First-principles data

| Formula | Space group | Theory | Energy of mixing from AgGeSiP3 and AgGeSiAs3 in the Cm structure [meV/atom] |
|---|---|---|---|
| AgGeSiAs2P | P1 | HSE06 | 12.02 |